Simulation summary

Ir deposition on Ir(111) by thermal ALD with sequential exposures to the amidinate Ir(Me-amd)(CO)<sub>2</sub> and to N<sub>2</sub>O, doses: 10 Pa for 2 s then 100 Pa for 10 s, with 5 s purges, Me-amd: N,N'-dimethylacetamidinate / a mean-field microkinetic model on rev-vdW-DF2 (worse than guessing on published processes) (remark: this model missed its lab check; the model has no sink for the precursor's carbon, so any that stays limits growth; no growth of Ir, with solid C favoured; that may be false, as this functional puts deposition too far uphill; not yet steady) / net per-cycle Ir growth at 100 °C: 0.11 atoms/nm²
Σ11 (113) symmetric tilt grain boundary about the [1-10] axis in fluorite CoSi<sub>2</sub>, with W substituting for Co, areal solute density 2.13 atoms/nm² / r2SCAN / shortest tungsten-silicon distance: 2.46 Å / shortest tungsten-cobalt distance: 2.75 Å / Bader partial charge on the W solute: 0.12 e / normal expansion relative to the clean grain boundary: 0.14 Å
In<sub>2</sub>O<sub>3</sub> with an amorphous structure, O atom (bonded to 4 In; 3.44 Å from the defect) at interstitial H (charge -1; as a hydroxyl; nearest metals In at 2.4 Å, In at 2.5 Å, In at 2.6 Å, In at 2.8 Å and In at 3.1 Å) / r2SCAN (remark: not checked against measurements; a learned potential made the glass; the structure isn't a minimum in HSE06; metals trap two of the electrons, and in HSE06 such forms are almost never as stable as charge +1; includes a lasting rearrangement of the glass; without the cell's charged background, about 0.2 eV higher per unit of positive charge; with the core hole its sign may differ) / O 1s XPS binding energy shift (initial-state approximation) referenced to the mean of all O sites in the defect-free film: -0.13 eV / initial-state chemical shift of the O 1s XPS binding energy from the same atom's defect-free value: -0.14 eV
a-In–Ga–Zn–O with cation ratio In:Ga:Zn = 4:2:3, O atom (bonded to 2 In and 1 Ga; 2.88 Å from the defect) at an O vacancy holding two H (charge 0; as two H on metals; the missing O was bonded to 3 In; nearest metals In at 2.0 Å, In at 2.2 Å, In at 2.3 Å, Ga at 3.0 Å and Zn at 3.1 Å) / LAK on r2SCAN geometries (remark: such values missed their lab check; a learned potential made the glass) / ¹⁷O quadrupolar coupling constant C_Q: 4.20 MHz
HF-treated TiO<sub>2</sub> anatase (101) (bare before treatment, 7.8 HF/nm² adsorbed), removal of one surface atom as TiF4(g), periodic surface cell, 1.16 nm² in area / HSE06//r2SCAN+rVV10 (remark: not checked against measurements; a rebuilt layer, which a real surface needn't reach; an upper bound) / energy of removal at the most favourable site found, using surface ligands where any are needed: 2.91 eV
gas-phase reaction Co(OAc)2 → Co(OAc) + OAc / a collision-limit estimate on ωB97M-V//PBE0-D3(BJ) (remark: not checked against measurements) / log10 of the upper-bound first-order rate constant (s⁻¹) in the high-pressure limit at 200 °C: -33.4 / log10 of the upper-bound first-order rate constant (s⁻¹) in the high-pressure limit at 300 °C: -24.2 / log10 of the upper-bound first-order rate constant (s⁻¹) in the high-pressure limit at 400 °C: -17.7
Si<sub>3</sub>N<sub>4</sub>/Al<sub>0.25</sub>Ga<sub>0.75</sub>N system (polar Al<sub>0.25</sub>Ga<sub>0.75</sub>N orientations), N atom (bonded to 3 Si at 1.74 to 1.82 Å; 1.8 Å from the defect's centre; 1.8 Å into the amorphous Si3N4 from the interface at the N face (000-1) of Al0.25Ga0.75N) at a Si dangling bond (backed by three N) (charge 0; spin moment 1 μB; 1.0 Å into the amorphous Si3N4 from the interface at the N face (000-1) of Al0.25Ga0.75N) in a stack / PBEsol ΔSCF on HSE06 geometries (remark: atoms' shifts narrowly missed their lab check; one small model of the interface) / initial-state N 1s binding energy shift relative to the same atom in the defect-free structure: 0.06 eV / final-state term of ΔE<sub>B</sub>(N 1s) relative to the same atom in the defect-free model: -0.13 eV
the reaction SiBr2Cl* → SiBrCl* + Br* on Si-terminated tetragonal MoSi2(112) / rev-vdW-DF2 (remark: this method missed its lab check) / activation energy from the adsorbed reactant: 0.10 eV
InGaZnO<sub>4</sub> with an amorphous structure, Ga atom (bonded to 4 O; 3.86 Å from the defect) at interstitial H (charge -1; as H on metal; nearest metals Zn at 1.6 Å, Zn at 1.7 Å, Zn at 3.0 Å, Ga at 3.1 Å and Zn at 3.2 Å) / HSE06 on r2SCAN geometries (remark: such values missed their lab check; a learned potential made the glass; usually not the lowest form at this charge) / ⁷¹Ga NMR quadrupolar coupling parameter C_Q: -7.5 MHz
MgO(100) (clean surface), Si atom (bonded to 3 C and Cl) of intact adsorbed SiMe3Cl, areal coverage of 0.71 per square nanometer / HSE06 ΔSCF on r2SCAN+rVV10 geometries (remark: its lab check passed, but had no case like this; at best metastable, as a reacted form is lower) / Si 2p3/2 core ionization energy (relative to the vacuum level of the surface with no adsorbate, calibrated using one experimental peak): 106.50 eV
H<sub>2</sub>O on hydroxylated β-Ga<sub>2</sub>O<sub>3</sub>(010) carrying 5.8 on-top and 5.8 bridging OH groups per square nanometre, undissociated, 0.73 molecules/nm² / rev-vdW-DF2//r2SCAN+rVV10 (remark: not checked against measurements) / adsorption energy, negative when adsorption is favourable: -0.77 eV
O-vacancy defect in a-In-Ga-Zn-O of metal composition In:Ga:Zn = 2:3:1 (atomic), structure 7, 174 atoms per cell / r2SCAN (remark: a learned potential made the glass; not checked against measurements) / mean relative energy of all O-site configurations, each locally relaxed only, vs. the lowest-energy structure found, charge +2: 1.65 eV / σ(E) across all O sites, charge state +2, local relaxation only: 0.77 eV
Zn and Hf co-doped wurtzite AlN (16.7% and 16.7% of cation sites, respectively), (0001) film, -2% epitaxial strain, one Al<sub>32</sub>Zn<sub>8</sub>Hf<sub>8</sub>N<sub>48</sub> SQS supercell, single-domain state / LDA (remark: not checked against measurements) / stress-form piezoelectric constant (e33): 1.81 C/m² / stress-form piezoelectric constant (e31): -0.76 C/m² / stress-form piezoelectric constant (e15): -0.50 C/m² / substrate-clamped piezoelectric coefficient (e<sub>31</sub>,f): -1.56 C/m²
the gas-phase dissociation HfCl3(acac)⁻ → HfCl3 + acac⁻, acac: acetylacetonato / ωB97M-V//ωB97X-D3(BJ) (remark: not checked against measurements) / 0 K dissociation energy: 4.54 eV
interstitial hydrogen in amorphous indium gallium zinc oxide (In:Ga:Zn = 5:1:6), structure 4, 162 atoms per cell / DD-PBE0 + transition-state theory with r2SCAN prefactors (remark: a learned potential made the glass; the activation energy is too high, to judge by measurements) / log₁₀(D / cm² s⁻¹) in charge state +1 at 100 °C: -15.2 / log₁₀(D / cm² s⁻¹) in charge state +1 at 200 °C: -12.3 / log₁₀(D / cm² s⁻¹) in charge state +1 at 300 °C: -10.4 / log₁₀(D / cm² s⁻¹) in charge state +1 at 400 °C: -9.1
SiF<sub>4</sub> on Ge(100)-(2×1) with each dimer atom capped by a single H, undissociated, 0.78 molecules/nm² / ωB97M-V//r2SCAN+rVV10 (remark: not checked against measurements) / adsorption energy, negative when adsorption is favourable: -0.28 eV